Calculations on the point defect Ni_Ga in GaN (charge 0, spin 3/2, about C3v symmetry, nucleus: Ga with 4 N at 1.94 to 1.96 Å, 3.17 Å from the atom with the most spin, mean of 3 alike, the higher in isotropic coupling's size of 2 such) with r²SCAN on HSE06 geometries yield a CQ(⁶⁹Ga) of 3.43 MHz and a spin-up minus spin-down electron count in the atom's Voronoi cell of 0.005 electrons.